Computed values

[HSE06] CoPdNi (C2/m), (100) surface, 15.9 Å film: computed band gap = 0.00 eV
[PET-MAD-S 1.6 (machine-learned potential)] hexagonal SrNiO3 (remark: doubtful: the cell is unstable against strain in DFT): elastic constant C11 = 181.6 GPa, elastic constant C12 = 65.95 GPa, elastic constant C13 = 26.97 GPa, elastic constant C33 = 319.1 GPa, elastic constant C44 = -13.48 GPa
[PBEsol+D3(BJ)] Sr2Sb2Te(101) surface (I4/mmm), film thickness 16.6 Å (remark: doubtful): density of states within about 0.2 eV of the Fermi level = 0.132 states/eV per atom
[PBEsol] Mg3Cd3Zn2O8 (C2/m), neutral Cd_Zn defect, cell size N_atoms = 32: computed widest gap near the Fermi level = 0.993 eV, computed gap between filled and empty levels = 0.993 eV
[PBEsol] TaSn2 (I4/mcm), Al substituting for Sn, 1 in 16: substitution energy = 0.43 eV
[PBEsol] Ba5Nb4O15 (P-3m1): computed widest gap near the Fermi level = 2.764 eV, computed gap between filled and empty levels = 2.764 eV [experimental value: band gap = 3.8 eV]
[PBEsol] Au5CuSn6 (P-31m), (10-10) surface, 12.9 Å film: density of states within about 0.2 eV of the Fermi level = 0.426 states/eV per atom
[PBEsol] TaNb2W4Mo (Pmmm), Zr_Nb defect, site fraction 1/8: substitution energy = 0.58 eV
[rMS-RPBEl] Cs2PbSbH(010) surface (P2_1/m), film thickness 11.6 Å (remark: doubtful: the gap is so narrow that the bands may be crossed or inverted): computed smallest direct gap = 0.031 eV
[r2SCAN] chalcopyrite AgAlTe2, Ru_Ag defect, site fraction 1/8: substitution energy = 2.17 eV
[PBEsol] PdAl3 (P21/m), Cd substituting for Al (3-fold site), 5.56% Cd: lattice constant a = 3.318 Å, lattice constant b = 8.169 Å, lattice constant c = 4.983 Å, mean distance from the doped site to its 3 nearest neighbours = 2.767 Å, change in volume per atom = 1.104 %
[HSEsol] La8As3PSe4 (R-3m): density of states within about 0.4 eV of the Fermi level = 0.343 states/eV per atom
[r2SCAN] AlGaN2 (P3m1): lattice constant a = 3.145 Å, lattice constant c = 5.097 Å
[MEAM (force field)] Mn2FeCo (I4/mmm): shear modulus (Hill average) = 53.92 GPa, Young's modulus (Hill average) = 146.3 GPa, elastic constant C11 = 222.2 GPa, elastic constant C12 = 158.6 GPa, elastic constant C13 = 145.7 GPa, elastic constant C33 = 194.4 GPa
[r2SCAN] BiMnSe3 (P21/m), (010) surface, 3.6 Å film: ionization potential = 5.06 eV
[r2SCAN] Sn2SiSe4 (Cm): hole mass (harmonic mean over directions) = 0.234 m_e
[r2SCAN] SrRuIrGa2 (I-4m2), (100) surface, 10.6 Å film: surface energy = 1.55 J/m²
[LDA] CdGe2O5(100) surface (P-1), film thickness 9.7 Å: ionization potential = 7.07 eV
[PBEsol] MgHgO2 (R-3m): shear modulus (Hill average) = 29.42 GPa, Young's modulus (Hill average) = 80.60 GPa, elastic constant C11 = 143.8 GPa, elastic constant C12 = 48.14 GPa, elastic constant C13 = 57.32 GPa, elastic constant C33 = 411.5 GPa
[rVV10] InSb5Te9 (P3m1), neutral V_Te defect (site 5 of 9), vs. pure elements, 45 atoms/cell: defect formation energy = 1.51 eV
[LDA] Hf5ZrSn2Ge (Amm2): computed band gap = 0.00 eV
[HSE06] GeSi4C4Sn (Cm), neutral C_Si defect (4-fold site), cell size N_atoms = 30 (remark: doubtful: the cells may differ in a second way, such as a distortion that only some of them made, so their differences needn't come from the stated change): density of states within about 0.4 eV of the Fermi level = 0.072 states/eV per atom
[PBEsol+D3] PbZnTe2, neutral V_Pb defect in a sheet, cell size N_atoms = 36 (remark: doubtful): work function = 5.53 eV
[optB86b-vdW] Zr6GaAl (P-6m2), neutral Ga_Zr defect (site 1 of 2), cell size N_atoms = 48: density of states within about 0.4 eV of the Fermi level = 0.913 states/eV per atom
[r2SCAN+D3(BJ)] Nb2Mo3S7Se3, neutral S vacancy (site 6 of 7) in a sheet, 30-atom cell, from the pure elements: defect formation energy = 3.18 eV
[HSE06] IrCoNi2Al4 (I4mm), (100) surface, 8.0 Å film (remark: doubtful: it includes the strain energy of another functional's geometry): surface energy = 1.97 J/m²
[SG4] Ti5Se4 (I4/m): density of states within about 0.4 eV of the Fermi level = 0.734 states/eV per atom
[r2SCAN] SrYAu2Al2 (Pmn2_1): density of states within about 0.4 eV of the Fermi level = 0.520 states/eV per atom, energy of mixing from SrAuAl and YAuAl in the Pnma structure = 39.99 meV/atom
[vdW-DF-cx] RuIr4Co3 (P4/mmm): net moment = 0.43 μB per atom
[N12-SX] W2S2SeTe (Cm): computed band gap = 1.37 eV
[r2SCAN] LiBa2PtO6 (Fm-3m), neutral V_Ba defect, vs. pure elements, 40 atoms/cell: defect formation energy = 9.94 eV
[HSE06] K3BP2(110) surface (C2/c), film thickness 6.2 Å: mean distance to the nearest neighbour = 2.435 Å, distance between the film's outermost nuclei = 4.343 Å, shortest distance between two atoms = 1.762 Å